Simulation summary

When a Ga atom (neighbours O at 1.80, 1.84, 1.89 and 1.89 Å; nearest metal Zn at 2.65 Å; 3.98 Å from the defect) at an O vacancy holding one H (charge 0; as H on metal; the missing O was bonded to 4 Zn; nearest metals Zn at 1.8 Å, Zn at 1.8 Å, Zn at 2.2 Å, Zn at 2.7 Å and Zn at 3.3 Å) in amorphous Ga-Zn-O with Ga:Zn = 1:5 is calculated with HSE06 on r²SCAN geometries (remark: not checked against measurements; a learned potential made the glass; it may ionize in a larger cell; this method's Ga and In couplings were 30 to 70% too small in two measured radicals; the isotropic part lacks core polarization; this form is never the stable one in HSE06), the Fermi contact term of the ⁶⁹Ga nucleus is 94.0 MHz, the smallest-magnitude principal value of the ⁶⁹Ga hyperfine tensor is 91.0 MHz, the gallium-69 principal hyperfine parameter A of intermediate magnitude is 91.0 MHz and the ⁶⁹Ga hyperfine tensor eigenvalue of greatest magnitude is 101 MHz.
When one H2 molecule on free-standing monolayer 1H-MoS2 with one Mo vacancy is calculated with HSE06-D3(BJ) on r²SCAN+rVV10 geometries (remark: r2SCAN+rVV10 missed its lab check on the few such cases measured; one such state, which may not be the lowest), the energy relative to the free gas (dissociated and chemisorbed) is -1.38 eV.
We ran PW6B95-D3(BJ)//ωB97X-D3(BJ) on the addition channel of the gas-phase RuO4 + H2 reaction leading to RuO2(OH)2 (remark: not checked against measurements) and found that its ΔH_rxn at 298 K is -245.3 kJ mol⁻¹.
When the aqueous oxidation of the Si-Si bond of Si(SiH3)2(OH)-SiH3 (a cluster model of silicon) by H2SO5 (3 further explicit waters, etchant at 1 mol/L, its parts already together, multistep oxidation) is calculated with ωB97M-V/C-PCM//B3LYP-D4 (remark: this method missed its lab check), the Gibbs energy change ΔG for forming the prereaction complex from the separated reactants at 25 °C is 17.5 kJ mol⁻¹, the Gibbs free energy of the first transition state (Si-O bond formation and H transfer) relative to the separated reactants at 25 °C is 79.5 kJ mol⁻¹, the ΔG_IM relative to the sum of the isolated reactants (adduct intermediate, T = 25 °C) is 79.6 kJ mol⁻¹, the free energy of the second transition state (Si–O bond forming, Si–Si and O–O bonds breaking, hydrogen transfer) with respect to the isolated reactants at 25 °C is 99.2 kJ mol⁻¹ and the relative Gibbs energy of the post-reaction complex (25 °C, separated reactants as zero) is -510.9 kJ mol⁻¹.
We ran HSE06 on nickel at an interstitial site (Ni_i) in monoclinic HfO2 in P2_1/c (charge +1, spin 1/2, about Ci symmetry, nucleus: O with 1 Ni at 1.99 Å and 3 Hf at 2.11 to 2.16 Å, 1.99 Å from the atom with the most spin, mean of 2 alike) and found that its isotropic hyperfine parameter a for ¹⁷O is -33.5 MHz, its b(¹⁷O) in A∥ = a + 2b is -7.08 MHz, its oxygen-17 quadrupole coupling constant (QCC) is 2.10 MHz, its η_Q is 0.83, its net unpaired spin inside the atomic Voronoi polyhedron is 0.035 electrons and its s-projected spin magnetization within the atom's PAW sphere is 0.004 electrons.
We ran LAK + Landauer transport on interstitial O at the asymmetric 31° grain boundary (-5 -3 4)/(-3 2 1) in θ-CuAl2 (site ranked 29 of 88 from the most stable by a learned potential, 0.91 solute atoms per nm²) (remark: the same calculation in r2SCAN missed its lab check on pure metals' clean boundaries) and found that its ΔRA relative to the clean boundary is 0.044 fΩ m², its resistance-area product is 1.08 fΩ m², its ⟨R⟩ for electrons impinging from the (-5 -3 4) grain is 50.8 %, its ⟨R⟩ for electrons impinging from the (-3 2 1) grain is 49.3 % and its conductance per area from the Landauer formula is 0.4642 ×10¹⁵ S/m².
When ZnO (wurtzite), Li content 4.17% and B content 4.17% of cation sites (zero pressure, one Zn44Li2B2O48 SQS) is calculated with HSE06 (remark: not checked against measurements), the kt2 (electromechanical coupling) is 6.5 %.
When an O atom (bonded to 2 In and 2 Zn at 1.92 to 2.17 Å) in amorphous In-Ga-Zn oxide (In:Ga:Zn = 2:1:1) (defect-free, quenched sample 1) is calculated with LAK on r²SCAN geometries (remark: such values missed their lab check; a learned potential made the glass; the sign means little, as η is near 1), the ¹⁷O quadrupolar coupling constant C_Q is 1.48 MHz.
When wurtzite AlN with Sc on 25% of the cation sites, with the dopants confined to every second basal plane (stress-free, Al36Sc12N48 cell, single domain) is calculated with LDA, the second-order elastic constant C11 is 327 GPa, the second-order elastic constant C12 is 145 GPa, the second-order elastic constant C13 is 133 GPa, the second-order elastic constant C33 is 254 GPa and the second-order elastic constant C44 is 93 GPa.
When an ordered substitutional alloy with As occupying 1/8 of the N sites in AlN in P6_3mc (wurtzite, charge-neutral Al8N7As supercell, space group P3m1, uniaxial tension along [0001], other stress components relaxed) is calculated with r²SCAN (remark: not checked against measurements; earlier instabilities weren't tested), the ideal tensile strength (first maximum of the true stress) is 27.8 GPa, the ε_eng at peak tensile stress is 11.2 % and the Δσ_ideal/σ_ideal(pure host) is -35.0 %.
When gaseous AlMe(nPr) (name: methyl(propyl)aluminium) is calculated with binary-encounter-Bethe (BEB) theory on Hartree-Fock orbitals with an ωB97M-V threshold (remark: not checked against measurements), the Maxwellian electron-impact ionization rate coefficient at T_e = 2 eV is 1.1e-15 m³/s, the Maxwellian electron-impact ionization rate coefficient at T_e = 3 eV is 5.4e-15 m³/s, the Maxwellian electron-impact ionization rate coefficient at T_e = 5 eV is 2.6e-14 m³/s and the Maxwellian electron-impact ionization rate coefficient at T_e = 10 eV is 1.2e-13 m³/s.
When an isolated system of one neutral ruthenium atom and one neutral lanthanum atom (zero of energy at infinitely separated atoms, lowest electronic state obtained) is calculated with scalar-relativistic PBE0 (remark: not checked against measurements), the potential energy of interaction with the atoms 1.4 Å apart is 29.55 eV, the potential energy of interaction with the atoms 1.5 Å apart is 14.84 eV, the potential energy of interaction with the atoms 1.6 Å apart is 5.757 eV, the potential energy of interaction with the atoms 1.8 Å apart is -2.820 eV and the potential energy of interaction with the atoms 2 Å apart is -5.013 eV.
We ran r²SCAN on chlorine displaced off-center from the tantalum lattice site in Al3Ta in I4/mmm (D0₂₂ phase) and found that its relaxation volume in a 256-site supercell is 9.9 Å³, its nearest defect atom–Al distance is 2.43 Å, its off-center displacement of the Cl defect atom is 0.97 Å and its Bader charge of the Cl defect atom is -1.31 e.
When the band of the O-H stretch of weakly hydrogen-bonded OH bonded to Si (2 modes per cell) at the reacting site before the step O-HfCl3* + H2O → O-HfCl2(OH)* + HCl (earlier: HfCl4 binds at O-H and loses Cl as HCl) on α-cristobalite SiO2(101) slab bearing 4.9 single silanols (≡Si-OH) per square nanometer of surface (simulation cell of 1.6 nm²) is calculated with r²SCAN+rVV10 (remark: such values missed their lab check in r2SCAN+rVV10), the intensity-weighted centroid of the harmonic frequencies is 3780 cm-1 and the harmonic frequency of the deuterated isotopologue (D replacing H) is 2754 cm-1.
We ran r²SCAN+rVV10 on rearranged OH-terminated amorphous InGaZnO4 with 3.4 OH/nm² replaced by F (cell area 1.16 nm²) (remark: from a provisional projection; one patch of a glass that a learned potential made) and found that its baseline mean ICOHP per surviving Ga–O back bond, prior to modification, surface Ga that goes on to bond 1 added F is -6.31 eV and its final-state average ICOHP of the unbroken back bonds to O of surface Ga atoms having 1 added F neighbours is -6.38 eV.
When Y2Ir3Si5 in Ibam (r2SCAN structure, axes c < a < b) is calculated with r²SCAN + SOC, the Fermi velocity averaged over the Fermi surface is 3.13 ×10⁵ m/s.
We ran ωB97M-V/SMD//B3LYP-D4 on Si-O scission by OH⁻(aq) in Si(OH)3-OAl(OH)2(H2O) (Al silicate cluster) (1 M etchant, 3 more waters treated explicitly, associative channel) (remark: this method missed its lab check; includes the metal's uptake of water; the metal may hold too few waters; forms with a further bridge, which can be much lower, were left out) and found that its Gibbs energy change ΔG for forming the prereaction complex from the separated reactants at 25 °C is -75.2 kJ mol⁻¹, its Gibbs energy change at 25 °C on going from the separated reactants to transition state 1 (Si-O formation accompanied by 2 H transfers) is 37.9 kJ mol⁻¹, its ΔG_IM relative to the sum of the isolated reactants (adduct intermediate, T = 25 °C) is -15.1 kJ mol⁻¹, its ΔG(isolated reactants → transition state 2) for cleavage of the Si–O bond at 25 °C is -14.2 kJ mol⁻¹ and its relative Gibbs energy of the post-reaction complex (25 °C, separated reactants as zero) is -51.5 kJ mol⁻¹.
We ran ωB97M-V//r²SCAN+rVV10 on the reaction In(CH3)3(g) + NH2* → NH(In(CH3)2)* + CH4(g) (exchange with a surface group; the two bonds swap partners) at a surface Ga atom on H-precovered GaN(0001), reaction site excepted (fractional H surface coverage 0.75, Ga-H at a neighbouring site, slab supercell with 1.05 nm² surface area per side) (remark: not checked against measurements; the surface rearranged as it relaxed) and found that its energy of the separated products relative to the separated reactants is -0.86 eV, its E(adsorbed products) − E(separated reactants), before desorption is -1.21 eV and its E_des of the gaseous product is 0.35 eV.
We ran scalar-relativistic r²SCAN on an isolated pair of neutral He and Au atoms (lowest electronic state found) and found that its HOMO energy at 1.4 Å is -5.15 eV, its HOMO energy at 1.5 Å is -5.34 eV, its HOMO energy at 1.6 Å is -5.49 eV, its HOMO energy at 1.8 Å is -5.73 eV, its HOMO energy at 2 Å is -5.89 eV and its HOMO energy at 2.2 Å is -6.03 eV.
When Si-terminated C49-TiSi2(021) with one Ti atom 4.2 Å below the surface replaced by N (axes a < c < b, N relaxes off the site) is calculated with r²SCAN+rVV10 on rescaled rev-vdW-DF2 geometries (remark: the same calculation in rev-vdW-DF2 missed its lab check on pure metals; the real surface would probably be partly covered by its own adatoms), the ΔE_sub (N from NH3(g) − 3/2 H2(g), Ti to Ti(s)) is 3.65 eV and the E_seg (vs. equivalent site 4.5 Å deep, negative when this site is preferred) is -0.35 eV.
We ran r²SCAN+rVV10 on a free-standing (0001) film of 6 cation layers cut from α (corundum, R-3c) Ga2O3 (indexed on a 5.0 × 5.0 × 13.4 Å cell, with 1 H2O taken up on each face per 22 Å² cell) (remark: not checked against measurements) and found that its d_1,2 (cation layers numbered from the surface, mean of both surfaces) is 2.077 Å, its d_2,3 (cation layers numbered from the surface, mean of both surfaces) is 2.290 Å and its d_3,4 (cation layers numbered from the surface, mean of both surfaces) is 2.232 Å.
When the reaction of GeH3-OH with the HF2⁻ ion in water that breaks the Ge-O bond (1 M etchant, 3 more waters treated explicitly, associative channel) is calculated with DLPNO-CCSD(T)/CBS//B3LYP-D4 plus ωB97M-V/SMD solvation (remark: this method missed its lab check; the change with temperature is unreliable; rough, as its top isn't a saddle), the log10 of the per-bond transition state theory rate in s⁻¹ at 80 °C in 1 M etchant is 3.2.
We ran r²SCAN on copper at an interstitial site (Cu_i) in bixbyite Y2O3 (remark: the guest may have taken a host atom's site; this charge state isn't settled) and found that its closest copper–oxygen distance, charge state -2 is 2.06 Å.
When an isolated system of one neutral beryllium atom and one neutral chlorine atom (collision: head-on, energy: CM frame, electronic state: lowest found) is calculated with scalar-relativistic ωB97M-V (remark: not checked against measurements), the minimum interatomic separation R_min in a collision at 1 eV is 1.317 Å, the minimum interatomic separation R_min in a collision at 3 eV is 1.260 Å, the minimum interatomic separation R_min in a collision at 10 eV is 1.131 Å, the minimum interatomic separation R_min in a collision at 30 eV is 0.942 Å, the minimum interatomic separation R_min in a collision at 100 eV is 0.659 Å and the minimum interatomic separation R_min in a collision at 300 eV is 0.4413 Å.